Cs4Au [Cmmm], (100) surface by r2SCAN+rVV10 → E$_{surf}$ 0.12 J/m^2
Al$_{2}$Si$_{2}$O$_{7}$ (110) surface [C2/m, no. 12] by r2SCAN → E$_{surf}$ 0.75 J/m^2
BeSnAsP (221) surface [Cc, no. 9] by r2SCAN → E$_{surf}$ 0.94 J/m^2
NiGeSb (10$\bar{1}$) surface [P2$_{1}$/c, no. 14], without spin polarization by r2SCAN → E$_{surf}$ 0.83 J/m^2
MoTe (31$\bar{4}$0) surface [P6$_{3}$/m, no. 176] by PBEsol → E$_{surf}$ 0.06 J/m^2
Nb$_{3}$Zn$_{3}$N (211) surface [Fd$\bar{3}$m, no. 227] by r2SCAN → E$_{surf}$ 2.18 J/m^2
Mo4N3 [P63/mmc], (20-21) surface by r2SCAN → E$_{surf}$ 2.47 J/m^2
In$_{3}$AlP$_{4}$ (210) surface [P$\bar{4}$3m, no. 215] by r2SCAN → E$_{surf}$ 1.04 J/m^2